Computed values

* RhPd7Cu4 [P-1]: r2SCAN meta-GGA volume 13.8 Å³/atom
* Rb3KAu2As2 [Pm]: r²SCAN+rVV10 mean Bader basin volume (Rb) 28.5 Å³, mean Bader basin volume (K) 23.2 Å³, mean Bader basin volume (Au) 32.6 Å³, mean Bader basin volume (As) 37.1 Å³
* PdTcI6 [C2/m]: HSE06 hybrid DFT theoretical least direct gap 1.07 eV
* Sc(SH)S [Cmc2_1]: HSE06 hybrid DFT theoretical band gap 2.28 eV
* RbNaPtS2 [Cmc2_1]: r2SCAN meta-GGA field gradient Vzz (Rb) 3.91 ×10²¹ V/m², field gradient's asymmetry (Rb) 0.08, quadrupole coupling size (Rb) 12.6 MHz, highest NQR line (Rb) 6.32 MHz, field gradient Vzz (Na) -0.67 ×10²¹ V/m², field gradient's asymmetry (Na) 0.04
* Ca2PdCuSb2 [P-6m2]: r2SCAN meta-GGA resistivity times mean free path along worst axis 235 ×10⁻¹⁶ Ω m²
* Rh3Cu [C2/m]: r2SCAN meta-GGA colour CIELAB (L*) 91, colour CIELAB (a*) 0.00, colour CIELAB (b*) 4, colour CIELAB (C*) 4
* Ti5P3O [P63/mcm]: r2SCAN meta-GGA plasma frequency 2.71 eV, rms Fermi velocity 3.08 ×10⁵ m/s, resistivity times mean free path 22.1 ×10⁻¹⁶ Ω m², lowest plasma frequency 2.33 eV, highest plasma frequency 3.35 eV, resistivity times mean free path along best axis 14.9 ×10⁻¹⁶ Ω m²